First-principles data

GeC5 (space group P3m1) (+1.2% biaxial strain in the (0001) plane) was studied in LDA, where its average electron effective mass equals 0.43 mₑ.

Within r²SCAN+rVV10, Ge2In2O5 (space group P-3m1) is found to have an average electron effective mass of 0.20 mₑ.

Within PBEsol, NaLiNb2O6 (space group R3) (-0.75% isotropic strain within the (11-20) plane) is found to have an average electron effective mass of 1.22 mₑ.

Within PBEsol, Cu4ICl3 (space group P-43m) (-2% isotropic strain within the (111) plane) is found to have an average electron effective mass of 0.19 mₑ.

LiAlTi2O6 (space group Pmm2) (at 9 GPa) was studied in LDA (remark: doubtful), where its average electron effective mass equals 3.56 mₑ.

Within r2SCAN, SnSi2Ge3 (space group Cc) (+1.5% (001) biaxial strain, out-of-plane dimension fixed) is found to have an average electron effective mass of 0.13 mₑ.

Experimentally, SiO2 (amorphous) has an electron mass of 0.5 m_e (film, tunnelling effective mass, thermally grown thin oxide, Fowler-Nordheim tunnelling). SiO2 (space group Imma) (+1.6% isotropic strain within the (100) plane) was studied in revPBE+D3(BJ), where its average electron effective mass equals 0.60 mₑ.

Within PBE+D3+SOC, matlockite-type SrFBr (space group P4/nmm) (sheared by +5.4% between the [001] and [110] axes) is found to have an average electron effective mass of 0.52 mₑ.